Simulation summary

SevenNet-l3i5 (machine-learned potential) predicts that tetragonal ordered Hf0.375Ti0.625N [P4/mmm, no. 123] has a θ_D from the mean sound velocity of 590.7 K.
MACE-MPA-0 (machine-learned potential) predicts that tetragonal CaHf2O6Pb [P4/mmm, no. 123] has a formation enthalpy of -3.06 eV per atom.
EAM (force field) gives C14 Laves phase Fe2Ti (biaxially strained by -0.8% in the (0001) plane) an energy difference ΔE with respect to the unstrained lattice of 1.775 meV per atom and an average in-plane stress (tensile positive) of -2.716 GPa.
GW (G₀W₀@PBE) gives rhombohedral AlGa2InO6 [R3, no. 146] (biaxially strained by +2.4% in the (0001) plane) a calculated lowest direct band-gap energy E_dir of 3.998 eV.
optB88-vdW predicts that orthorhombic Ni5Pd2 [Immm, no. 71] has a total magnetic moment per atom of 0.57 Bohr magnetons per atom.
PBE+D3(BJ) gives monoclinic ordered SnS0.6Se1.4 [Cm, no. 8] ((010) plane strained biaxially by +2.4%, remaining dimensions unchanged) a mean nearest-neighbour distance of 2.678 Å, a minimum distance from Sn to its nearest neighbors of 2.611 Å and a longest Sn bond length in the first coordination shell of 2.762 Å.
rev-vdW-DF2 predicts that orthorhombic B7InN8 [Cmm2, no. 35] has an average volume per atom of 9.8 Å³/atom.
PBE+D3(BJ) gives hexagonal ReS2Se2Ti [P-6m2, no. 187] (biaxially strained by -0.75% in the (0001) plane) (remark: doubtful) a largest single-site spin moment (m_max) of 0.308 μB.